Simulation summary

Sc8Fe3RuPd4 (I4/mmm) was studied in SevenNet-0 (machine-learned potential), where its ΔEf equals -0.65 eV per atom. Mg4ZrTiO8 (P-1) was studied in MACE-MPA-0 (machine-learned potential), where its ΔEf equals -2.99 eV per atom. Within PET-OMat-S (machine-learned potential), CrMn2Ni5 (I4/mmm) is found to have a ΔEf of -0.07 eV per atom. Lu4SnGeTe2 (I-4) was studied in HSE06 hybrid DFT, where its ΔEf equals -0.64 eV per atom. 1T-tantalum carbosulfide was studied in r2SCAN+rVV10, where its ΔEf equals -1.14 eV per atom. InPd4Sb3 (Imm2) was studied in DFT-LDA (remark: doubtful: it includes the strain energy of another functional's geometry), where its ΔEf equals -0.47 eV per atom. Ni2SnTe2 (P63/mmc) was studied in HSE06+D3(BJ) (remark: doubtful: it includes the strain energy of another functional's geometry), where its ΔEf equals -0.39 eV per atom. CaLaZn (I4mm) was studied in r2SCAN meta-GGA, where its ΔEf equals -0.19 eV per atom.